{"compound": "VScSr2O6", "space_group": "I4/m", "method": "GGA-PBEsol", "remark": "doubtful", "hole effective mass (harmonic mean over directions) [m₀]": 1.683, "isotropic shear modulus μ (Hill approximation) [GPa]": 69.66, "modulus of elasticity (Hill average) [GPa]": 183.4, "C44 [GPa]": 42.54, "polycrystalline Poisson's ratio ν (Hill average)": 0.317, "longitudinal wave speed cL in a polycrystal [km s⁻¹]": 7.168}
{"compound": "Zr4HfN5", "space_group": "C2/m", "method": "GGA-PBEsol", "DOS near EF (about ±0.4 eV) [states/eV per atom]": 0.324}
{"compound": "HfNiSi2", "space_group": "Pmn21", "method": "GGA-PBEsol", "DOS near EF (about ±0.4 eV) [states/eV per atom]": 0.307}
{"compound": "(0 1 0) PtRu2 surface", "space_group": "Immm", "system": "thickness t = 9.6 Å", "method": "LDA+SOC", "remark": "doubtful: it includes the strain energy of another functional's geometry", "γ_surf [J m-2]": 3.39}
{"compound": "(0 0 1) wolframite TaInO4 surface", "system": "thickness t = 10.4 Å", "method": "HSE06@PBE", "computed direct gap Eg,dir [eV]": 4.502}
{"compound": "β-GaSe", "space_group": "P6_3/mmc", "method": "LDA (VWN)", "hole effective mass (harmonic mean over directions) [m₀]": 0.172, "measured": "hole mass 0.8 m_e (hexagonal, in the basal plane)"}
{"compound": "PbSn3Te4", "space_group": "Pm-3m", "method": "GGA-PBE", "density [g/cm³]": 6.642, "mean nearest-neighbour (NN) spacing [Å]": 3.225, "lattice constant a [Å]": 6.451, "avg. distance from Sn to its 6 NNs [Å]": 3.225, "avg. distance from Pb to its 6 NNs [Å]": 3.225}
{"compound": "Al6P3Sb2As", "space_group": "C2", "system": "(100) surface, 18.4 Å film", "method": "HSE06@PBE", "ionisation energy [eV]": 5.57}
{"compound": "(10-10) BiBaNa surface", "space_group": "P-62m", "system": "thickness t = 22.3 Å", "method": "RPBE", "electron affinity [eV]": 2.21}
{"compound": "LaIr3B2", "space_group": "P6/mmm", "system": "neutral La vacancy, 36-atom cell, from the pure elements", "method": "r2SCAN+rVV10", "formation enthalpy [eV]": 3.36}
{"compound": "Ni5PtFeMn", "space_group": "P4/mmm", "method": "MACE-MPA-0 (machine-learned potential)", "C44 [GPa]": 127.2}
{"compound": "tetragonal Mn2As", "method": "GGA-PBE", "DOS near EF (about ±0.2 eV) [states/eV per atom]": 0.517, "spin polarisation near the Fermi level [%]": -43.77, "largest local spin magnetic moment μ_spin [μB]": 2.957, "measured": "ordered moment 3.5 μB (Cu2Sb (C38) type, for Mn, 298 K, B site, neutron diffraction)"}
{"compound": "IrPdGe", "space_group": "P4/nmm", "method": "r²SCAN", "remark": "doubtful: it includes the strain energy of another functional's geometry", "formation energy [eV atom⁻¹]": -0.26}
{"compound": "(0 1 0) Ga5P4As surface", "space_group": "Cm", "system": "thickness t = 5.8 Å", "method": "HSE06@PBE", "computed direct gap Eg,dir [eV]": 1.502, "measured": "GaP0.8As0.2 (alloy, F-43m): smallest direct gap 2.44 eV (polycrystal, 1e+17 carriers per cm³, 300 K, electroreflectance)"}
{"compound": "(10-10) AlAu2Mg surface", "space_group": "P6_3/mmc", "system": "thickness t = 3.8 Å", "method": "r2SCAN+D3(BJ)-ATM", "E_vac − EF [eV]": 4.14}
{"compound": "Ti4C3N", "space_group": "R-3m", "method": "r²SCAN", "DOS near EF (about ±0.2 eV) [states/eV per atom]": 0.192}